Q: What does ωB97M-V with measured sublimation enthalpies give for the reaction Mo(CH2CHCH2)Cp(CO)2(g) + 16/3 O3(g) → Mo(s) + 8 CO2(g) + 2 CO(g) + 5 H2(g) (remark: this method missed its lab check)?
A: The change in enthalpy on reaction, ΔH, at 298 K is -43.09 eV.

Q: What does ωB97M(2) with measured sublimation enthalpies give for the reaction IrF6(g) + (CH3)3CNH2(g) → Ir(s) + CH3CCH(g) + HCN(g) + 6 HF(g) (remark: the same calculation in ωB97M-V missed its lab check)?
A: The change in enthalpy on reaction, ΔH, at 298 K is -2.34 eV.

Task: estimate the ωB97M(2) with measured sublimation enthalpies result for the net ALD reaction RuF₅(g) + 5/2 CH₃CH(CH₃)OH(g) → Ru(s) + 5 HF(g) + 5/2 CH₃C(CH₃)O(g) (remark: the same calculation in ωB97M-V missed its lab check).
Answer: change in enthalpy on reaction, ΔH, at 298 K -4.03 eV

Q: What does CCSD(T) with measured sublimation enthalpies give for the reaction Rh(hfac)(CO)2(g) + 1/2 Al(CH3)3(g) → Rh(s) + 1/2 Al(hfac)(CH3)2(g) + 1/2 Hhfac(g) + 1/4 C2H4(g) + 2 CO(g) (Hhfac: hexafluoroacetylacetone (enol), hfac: hexafluoroacetylacetonate)?
A: The change in enthalpy on reaction, ΔH, at 298 K is -0.29 eV.